Calculated properties

UIrSn in P-62m, (10-10) surface, 12.6 Å film
functional: r²SCAN
remark: doubtful: it includes the strain energy of another functional's geometry
E_surf: 1.60 J m-2

MoNiCu in P-6m2, (11-20) surface, 10.2 Å film
functional: GGA-PBEsol
E_surf: 2.81 J m-2

MgO₅Zn₄ in Immm, no. 71, (010) surface plane, 6.4 Å thick
functional: r²SCAN+D3(BJ)
E_surf: 1.15 J m-2

Au₂PtY in I4/mmm, no. 139, (100) surface plane, 6.1 Å thick
functional: SOGGA
remark: doubtful: it includes the strain energy of another functional's geometry
E_surf: 1.74 J m-2

magnesium hexafluorostannate in R3̄, no. 148, (112̄0) surface plane, 13.3 Å thick
functional: HSE12
remark: doubtful: it includes the strain energy of another functional's geometry
E_surf: 0.74 J m-2

CuPd₂Ta in I4/mmm, no. 139, (100) surface plane, 5.8 Å thick
functional: r²SCAN
E_surf: 2.37 J m-2

ScAgF4 in P21/c, (010) surface, 7.8 Å film
functional: r²SCAN
remark: doubtful: it includes the strain energy of another functional's geometry
E_surf: 0.66 J m-2

Nb2CN in Cmc21, (110) surface, 4.1 Å film
functional: HSE06
remark: doubtful: it includes the strain energy of another functional's geometry
E_surf: 2.54 J m-2

Mg₆Sr₂Zn₃ in P6̄2m, no. 189, (101̄0) surface plane, 7.4 Å thick
functional: GGA-PBEsol
E_surf: 0.73 J m-2

Y2ScIn3Se6 in C2/m, (010) surface, 6.0 Å film
functional: GGA-PBEsol
E_surf: 0.76 J m-2

strontium trisulfide in P4̄2₁m, no. 113, (100) surface plane, 13.3 Å thick
functional: LDA
remark: doubtful: it includes the strain energy of another functional's geometry
E_surf: 0.52 J m-2

Ag₂STe₃ in Cc, no. 9, (010) surface plane, 18.1 Å thick
functional: BEEF-vdW
remark: doubtful: it includes the strain energy of another functional's geometry
E_surf: 0.16 J m-2